Computed values

TiRu2Ni3Al4, thin (110)-oriented layer, ~8 Å thick
functional: MS-PBEl
workfunction: 4.6 eV

CaRhSn2 (0 0 1) surface [#63], 3.7 Å thick layer
functional: HSE06
workfunction: 4.3 eV

Bi4Sb2SeTe8, substitutional Si impurity at the Sb site in a sheet, 1 out of 4
functional: r2SCAN
workfunction: 5.0 eV

Ru4CuAl5, (110) film, about 9 Å thick ({310} on the underlying cubic axes)
functional: LDA
workfunction: 4.6 eV